Computed values

NbSiO$_4$ [No. 141], (100) facet by r2SCAN meta-GGA => IP 4.29 eV
ThP$_2$O$_7$ (thorium pyrophosphate) [No. 63], (010) facet by r2SCAN meta-GGA => IP 7.85 eV
TbS$_2$ (terbium disulfide) [No. 14], (100) facet by r2SCAN meta-GGA (remark: 4f levels left out) => IP 5.90 eV
Re$_2$MgN$_4$ [No. 194], (0001) facet by r2SCAN meta-GGA => IP 2.50 eV
K2PbSnBr2Cl4 [P21/c], (100) surface by r2SCAN+rVV10 => IP 6.18 eV
CdGeS$_2$O$_8$ [No. 12], (001) facet by r2SCAN meta-GGA => IP 6.96 eV
Ta$_3$KO$_8$ [No. 63], (010) facet by r2SCAN meta-GGA => IP 6.05 eV
CeThO4 [P63mc], (10-10) surface by r2SCAN+rVV10 => IP 4.27 eV
Cs$_4$TeO$_5$ [No. 79], (110) facet by r2SCAN meta-GGA => IP 2.66 eV
CsB4CN3 [P63/mmc], (0001) surface by r2SCAN meta-GGA => IP 1.15 eV
PbLa2O4 [R-3m], (01-18) surface by r2SCAN meta-GGA => IP 4.63 eV
NaSi$_2$N$_3$ [No. 44], (010) facet by r2SCAN+rVV10 => IP 4.62 eV
BaLi$_2$SiS$_4$ [No. 121], (100) facet by r2SCAN meta-GGA => IP 6.28 eV
Al$_5$LiTe$_8$ [No. 111], (001) facet by r2SCAN meta-GGA => IP 4.08 eV
BaCs$_2$SiO$_4$ [No. 12], (11$\bar{1}$) facet by r2SCAN meta-GGA => IP 3.28 eV
PbFCl-type strontium fluoroiodide, (001) facet by r2SCAN+rVV10 => IP 7.04 eV